Calculated properties

Al₂O₃ layer on the 4H-SiC(0001) surface, O atom (bonded to 3 Al at 1.79 to 1.96 Å; 4.8 Å from the defect's centre; 4.0 Å into the amorphous Al2O3 from the interface at the C face (000-1) of 4H-SiC) at an O vacancy (charge -2; 1.8 Å into the amorphous Al2O3 from the interface at the C face (000-1) of 4H-SiC) in a stack
functional: HSE06 ΔSCF
remark: atoms' shifts narrowly missed their lab check; one small model of the interface
O 1s BE shift vs. the same atom without the defect: -0.54 eV

rhombohedral LaAlO₃ (R3̄c), complex of a vacant La site and a Si substitutional on Al, charge -2, atom: O with 2 Al at 1.85 to 1.86 Å and 3 La at 2.59 to 2.67 Å, 2.7 Å from the defect
functional: PBEsol ΔSCF on r²SCAN geometries
remark: such values missed their lab check
O 1s core-electron binding energy shift (ΔCEBE) relative to the pristine lattice: -0.45 eV

monoclinic HfO₂(001)/amorphous SiO₂ stack, O atom (bonded to 4 Hf at 2.14 to 2.27 Å; 2.4 Å from the defect's centre; 5.1 Å into the monoclinic HfO2 from the interface) at an O vacancy (charge 0; 5.9 Å into the monoclinic HfO2 from the interface) in a stack
functional: PBEsol ΔSCF on HSE06 geometries
remark: atoms' shifts narrowly missed their lab check; one small model of the interface
O 1s BE shift vs. the same atom without the defect: 0.12 eV
initial-state O 1s binding energy shift relative to the same atom in the defect-free structure: 0.21 eV
final-state component of the O 1s CLS vs. the same atom in the defect-free cell: -0.09 eV

β-Ga₂O₃ (C2/m), complex of a S substitutional on O and a N substitutional on O, charge +3, on the O site with 3 Ga at 1.84 to 1.94 Å, atom: O with 1 S at 1.66 Å and 2 Ga at 1.93 to 2.26 Å, 1.7 Å from the defect
functional: PBEsol ΔSCF on r²SCAN geometries
remark: such values missed their lab check
O 1s binding energy shift with respect to the corresponding site in the pristine bulk: 2.41 eV
O 1s XPS chemical shift vs. the mean of all oxygen sites in the defect-free crystal: 2.19 eV